## CuScS2 in P3m1, (01-13) slab
r2SCAN+rVV10 results
surface formation energy: 0.77 J m-2

## strontium hafnium sulfide in Pm-3m, (2 1 1) slab
r2SCAN meta-GGA results
remark: perhaps lowered by a distortion
surface formation energy: 0.45 J m-2